orthorhombic AsBa2GaP in Pmmn, (100) face, 8.6 Å film by DFT-PBEsol => electron affinity χ 3.00 eV
orthorhombic Ca2SrTe3 in Immm, (001) face, 6.8 Å film by DFT-PBEsol => electron affinity χ 3.23 eV
monoclinic SSe3Sn3 in P21/m, 2D sheet, 2 layers by DFT (LDA) => electron affinity χ 4.81 eV
monoclinic Ag4SbSe4 in C2/m, (110) face, 7.4 Å film by rMS-RPBEl => electron affinity χ 5.18 eV
hexagonal AgAuK2Te2 in P-6m2, (11-20) face, 4.7 Å film by DFT-PBEsol => electron affinity χ 2.20 eV
trigonal F7In3Se in P3m1, 2D sheet, 2 layers by HSE06+D3 (remark: doubtful) => electron affinity χ 4.09 eV
tetragonal Cu2FeSnS4 (copper iron tin sulfide) in I-42m, (100) face, 13.5 Å film by DFT-HSE06 (remark: not the ground state; doubtful) => electron affinity χ 5.47 eV
Ga3AlBAs5 in Cm, (010) surface, 3.9 Å film by DFT-r2SCAN => electron affinity χ 3.70 eV
monoclinic S2SeTeW2 in Cm, 2D sheet, 1 layer by MS-B86bl (remark: doubtful) => electron affinity χ 3.76 eV
monoclinic HgS3Te2Zn4 in Cm, (010) face, 6.1 Å film by DFT-r2SCAN => electron affinity χ 3.71 eV
GeO2, (001) film, about 10 Å thick, with Te for the outermost O by DFT-HSE06 => electron affinity χ 3.65 eV
orthorhombic AsSbSr3 in Pmmn, (100) face, 4.7 Å film by mBEEF => electron affinity χ 2.56 eV
rhombohedral AlBN2 in R3m, (11-20) face, 5.7 Å film by DFT-HSE06 => electron affinity χ 2.13 eV
trigonal CeH2O6P2 in P-3m1, 2D sheet, 3 layers by HISS => electron affinity χ 4.43 eV
monoclinic AsGa3P2 in Cc, (010) face, 5.8 Å film by DFT-r2SCAN => electron affinity χ 4.88 eV
orthorhombic Cu2SnS3 (dicopper tin trisulfide) in Fdd2, (010) face, 17.1 Å film by DFT-PBEsol => electron affinity χ 4.81 eV